Calculated properties

Formula	Symmetry	System	Functional	Theoretical E_gap [eV]
SbTeBr	P3m1	nanosheet, 1L	DFT-LDA	1.30